VO2, (100) film, about 9 Å thick, with S for the outermost O / r2SCAN / DOS near EF (about ±0.2 eV) 0.277 states/eV per atom / spin polarization P close to the Fermi level 81.81 % / largest atomic spin magnetic moment 1.170 Bohr magnetons
Ta₂VC₃ [C2/c], (010) slab, 9.3 Å thin film / PBEsol / DOS near EF (about ±0.2 eV) 0.427 states/eV per atom
MoAl₂ [Cmmm] / LDA / DOS near EF (about ±0.2 eV) 0.726 states/eV per atom
HfZrC₂ [R3̄m], (101̄0) slab, 5.7 Å thin film / PBE / DOS near EF (about ±0.2 eV) 0.614 states/eV per atom
Fe3Co2Ni [P4/mmm], (110) surface, 6.1 Å film / PBE / DOS near EF (about ±0.2 eV) 0.731 states/eV per atom / spin polarization P close to the Fermi level -52.12 % / largest atomic spin magnetic moment 2.961 Bohr magnetons
SnP3 [R-3m], (10-11) surface, 10.9 Å film / PBE+D3 / DOS near EF (about ±0.2 eV) 0.217 states/eV per atom
ZrTi₂N₃ [P3̄m1] / PBE / DOS near EF (about ±0.2 eV) 0.374 states/eV per atom
IrWO₅ [Amm2], (010) slab, 7.8 Å thin film / PBEsol / DOS near EF (about ±0.2 eV) 0.350 states/eV per atom
RuIr2NiAl4 [R-3m], (10-10) surface, 3.6 Å film / PBEsol / DOS near EF (about ±0.2 eV) 0.692 states/eV per atom
dinickel boride [I4/mcm], (101) slab, 8.0 Å thin film / vdW-DF-cx / DOS near EF (about ±0.2 eV) 0.615 states/eV per atom
HfSnTe₃S [Pm], sheet, 1-layer / r2SCAN+rVV10 (remark: doubtful) / DOS near EF (about ±0.2 eV) 0.204 states/eV per atom
LaB6 [Pm-3m], (110) surface, 5.8 Å film / r2SCAN / DOS near EF (about ±0.2 eV) 0.399 states/eV per atom
fcc platinum, (001) slab, 3.9 Å thin film / LDA (VWN)+SOC / DOS near EF (about ±0.2 eV) 1.599 states/eV per atom
Co2PtPd [Pmmm], (110) surface, 6.5 Å film / PBE / DOS near EF (about ±0.2 eV) 1.157 states/eV per atom / spin polarization P close to the Fermi level -73.88 % / largest atomic spin magnetic moment 2.014 Bohr magnetons
alpha-titanium [P6₃/mmc], (0001) slab, 13.7 Å thin film / PBEsol / DOS near EF (about ±0.2 eV) 1.476 states/eV per atom
Co3Fe2Ni [Pmm2], (110) surface, 4.0 Å film / PBEsol / DOS near EF (about ±0.2 eV) 1.080 states/eV per atom / spin polarization P close to the Fermi level -70.65 % / largest atomic spin magnetic moment 2.750 Bohr magnetons
WGeSi [P4/mmm], (110) slab, 6.9 Å thin film / PBE (remark: doubtful) / DOS near EF (about ±0.2 eV) 0.644 states/eV per atom
MoCo2B4, (001) film, about 12 Å thick / WC / DOS near EF (about ±0.2 eV) 0.407 states/eV per atom
TiSi2, (001) film, about 9 Å thick, with Hf for the outermost Ti / PBEsol / DOS near EF (about ±0.2 eV) 0.606 states/eV per atom
CsCl-type LiAg [Pm3̄m], (110) slab, 4.4 Å thin film / PBE (remark: doubtful) / DOS near EF (about ±0.2 eV) 0.320 states/eV per atom
WVS4 [C2/m], sheet, 2 layers / PBE+D3(BJ) / DOS near EF (about ±0.2 eV) 0.499 states/eV per atom
Zr₃CN₂ [I4/mmm], (001) slab, 7.0 Å thin film / PBE / DOS near EF (about ±0.2 eV) 0.256 states/eV per atom
zinc tin antimonide [P4̄m2] / PBEsol / DOS near EF (about ±0.2 eV) 0.301 states/eV per atom / Fermi velocity averaged over the Fermi surface 6.152 10⁵ m/s
bismuth oxytelluride [I4/mmm] / PBE+D3(BJ) / DOS near EF (about ±0.2 eV) 0.051 states/eV per atom
FeCoB2 [Pmc21], (010) surface, 11.8 Å film / PBE / DOS near EF (about ±0.2 eV) 0.710 states/eV per atom / spin polarization P close to the Fermi level -46.22 % / largest atomic spin magnetic moment 2.262 Bohr magnetons
Ga₂SbAs [P4mm], sheet, 2 monolayers / PBEsol+D3 (remark: doubtful) / DOS near EF (about ±0.2 eV) 0.176 states/eV per atom
iridium monosilicide, (100) film, approximately 8 Å thick / PBE / DOS near EF (about ±0.2 eV) 0.645 states/eV per atom
InSn [P63/mmc], (10-10) surface, 15.9 Å film / r2SCAN / DOS near EF (about ±0.2 eV) 0.497 states/eV per atom
chromium gallium carbide MAX phase [P6₃/mmc], (112̄0) slab, 7.1 Å thin film / PBEsol (remark: doubtful) / DOS near EF (about ±0.2 eV) 1.153 states/eV per atom
WNb [Cmmm], (010) surface, 18.2 Å film / WC / DOS near EF (about ±0.2 eV) 0.763 states/eV per atom
CrZnTe₂ [R3̄m] / LDA (remark: not the ground state) / DOS near EF (about ±0.2 eV) 0.465 states/eV per atom / Fermi velocity averaged over the Fermi surface 4.424 10⁵ m/s / spin polarization P close to the Fermi level 3.09 % / largest atomic spin magnetic moment 3.108 Bohr magnetons
TaSnTe₄ [P2/m], sheet, 2 monolayers / PBE+D3(BJ) (remark: doubtful: the k-mesh, or the interpolation on it, may be too coarse) / DOS near EF (about ±0.2 eV) 0.308 states/eV per atom